PBEsol, on the structure from r2SCAN+U predicts that Mn4Ti3Ge5O20 (#2) has a PBEsol high-frequency dielectric constant of 5.24.